Calculated properties

compound	system	theory	remark	result
polar orthorhombic (Pca21) HfO2	(011) film at +3% biaxial strain, uniform polarization reversal with the polar and spacer layers swapping roles	r2SCAN+rVV10	this method missed its lab check; real films switch at far lower fields	Ec,int from the path's maximum slope, forward direction 9.2 MV/cm; theoretical intrinsic coercivity from the steepest slope of the polarization-reversal path, backward 9.2 MV/cm
amorphous Al2O3 with 7.2 OH per nm²	reaction O-H* + Si2H6 → O-SiH3* + SiH4, 1.11 nm² cell, gas at 10 Pa	transition-state theory on ωB97M-V//r2SCAN+rVV10	r2SCAN+rVV10 missed its lab check on sticking probabilities; one patch of a glass that a learned potential made; other bonds change too; the slab has a lower form	lg(k_rev/s⁻¹), T = 250 °C -8.7; log10 γ (γ = reaction probability per collision) at 250 °C -7.8